Calculated properties

Q: What does r2SCAN give for AgAsO3 [P-1]?
A: The energy of formation is -0.9 eV per atom.

Q: What does r2SCAN+rVV10 give for CsNa5As2 [P3m1]?
A: The volume is 30 Å³ per atom.

Task: estimate the r2SCAN+rVV10 result for a neutral zinc vacancy defect in BaZnO2 (barium zinc oxide) [P3121, no. 152].
Answer: change of the net moment by a vacancy 0.00 μB

Task: estimate the r2SCAN+U result for Zn2VO4 [Imma].
Answer: energy of a vacancy of O in a face 4.77 eV

Task: estimate the r2SCAN result for a dilute Co solute in ZrTi2C2 (zirconium titanium carbide) [R-3m, no. 166].
Answer: heat of solution of Co 0.22 eV, heat of solution of Co at saturation 0.98 eV and change of volume by one atom of Co 4.6 Å³

Q: What does r2SCAN give for LiYGa4 [P-6m2]?
A: The density is 5.63 g/cm³, the energy above competing phases is -37 meV/atom, the cohesive energy is 3.41 eV/atom and the states at Fermi level is 0.07 per eV per atom.

Task: estimate the r2SCAN result for the (331) face of Pt7Ge (platinum germanide) [Fm-3m, no. 225].
Answer: surface energy 1.6 J/m²

Q: What does HSE06 give for ZrSnO3 [Amm2]?
A: The computed band gap is 2.9 eV.

Q: What does r2SCAN give for the (011) face of intermetallic ZrOsAl [Amm2, no. 38]?
A: The surface energy is 2.2 J/m².

Q: What does optB88-vdW give for WSeS [P-3m1, no. 164]?
A: The density is 8.25 g/cm³ and the energy above competing phases is 11 meV/atom.

Q: What does r2SCAN give for intermetallic NbNi31 [I4/mmm, no. 139]?
A: The volume is 11 Å³ per atom.

Task: estimate the r2SCAN+rVV10 result for PbGeS2 [P21/c, no. 14].
Answer: density 6.02 g/cm³, energy above competing phases 51 meV/atom and cohesive energy 3.79 eV/atom

Q: What does evGW0 from r2SCAN give for BaTa2O6 [P-31m]?
A: The least direct gap by evGW0 is 7.20 eV.
In the lab, BaTa2O6 (tetragonal, P4/mbm) shows a band gap of 3.8 eV.

Q: What does the study of a defect (r2SCAN, along one configuration coordinate) give for Mg on Sc's site in Y3ScO6 [Ia-3]?
A: The width of the defect's emission band at half its height, at 300 K is 0.69 eV and the defect's Huang-Rhys factor is 22.7.

Q: What does r2SCAN give for the (010) surface of HfAs [Cmcm] (remark: on (010), next to Hf)?
A: The barrier to splitting adsorbed CO in r2SCAN is 0.22 eV and the energy of CO's fragments side by side in r2SCAN is -4.60 eV.

Task: estimate the HSEsol result for Mg3Cd8BeTe12 (magnesium cadmium beryllium telluride) [P1, no. 1].
Answer: computed band gap with spin-orbit coupling 1.77 eV, density 5.35 g/cm³ and energy above competing phases 14 meV/atom

Q: What does r2SCAN give for an aluminum interstitial defect in CaSiF6 [Fm-3m, no. 225] (remark: with the framework broken)?
A: The binding energy of one added Al atom is -2.00 eV.

Task: estimate the HSE06 result for RbCN3H4 [Pnma, no. 62].
Answer: computed band gap 5.4 eV

Task: estimate the RPBE result for the (100) face of intermetallic Cu5Au6 [Immm, no. 71].
Answer: work function 4.7 eV

Q: What does r2SCAN give for the (011) surface of SrCd2 [Imma]?
A: The adsorption energy of whole H2 in r2SCAN is -0.06 eV.

Q: What does r2SCAN give for L1₀-ordered AgAu?
A: The volume is 17 Å³ per atom.

Q: What does r2SCAN give for TiW3B4 (titanium tungsten boride) [Amm2, no. 38]?
A: The volume is 10 Å³ per atom.

Q: What does r2SCAN+rVV10 give for BeCdSi2P4 [I-4]?
A: The shear modulus is 55 GPa and the Young's modulus is 139 GPa.

Task: estimate the LDA result for the (111) face of L12 ScAl3.
Answer: work function 4.5 eV

Task: estimate the r2SCAN+rVV10 result for Cu3AlSe4 (copper aluminum selenide) [I-42m, no. 121].
Answer: density 5.35 g/cm³, energy above competing phases 3 meV/atom, cohesive energy 3.83 eV/atom and states at Fermi level 0.74 per eV per atom

Q: What does fully quasi-harmonic phonons in HSE06 (with r2SCAN's k-mesh correction) give for Al4SbAs3 [P-43m]?
A: The mean linear thermal expansion at 300 K in the full quasi-harmonic approximation by HSE06 is 4.4 10⁻⁶/K.

Q: What does r2SCAN+rVV10 give for the (001) face of ordered Mg0.75Cd0.25S [P-4m2, no. 115]?
A: The surface energy is 0.8 J/m².

Task: estimate the r2SCAN+rVV10 result for Sc3SiS2 [Immm, no. 71].
Answer: volume 19 Å³ per atom

Q: What does BEEF-vdW, on RPBE's structures give for the (10-1) face of Zr2TaC2 (zirconium tantalum carbide) [C2/c, no. 15]?
A: The adsorption energy of CO by BEEF-vdW is -3.52 eV.

Q: What does r2SCAN give for LaMn6Sn6 [P6/mmm]?
A: The shear modulus is 37 GPa and the Young's modulus is 92 GPa.

Q: What does r2SCAN give for HfTaC2 (hafnium tantalum carbide) [P4/mmm, no. 123]?
A: The volume is 12 Å³ per atom.

Task: estimate the r2SCAN+rVV10, against HSE06's band edges result for substitutional arsenic on the selenium site in Mg2CdSeS2 [Cmc21, no. 36].
Answer: defect's donor level, below the conduction-band bottom 2.70 eV, defect's acceptor level, above the valence-band top 1.50 eV and defect's deepest level, from the nearer band edge 1.50 eV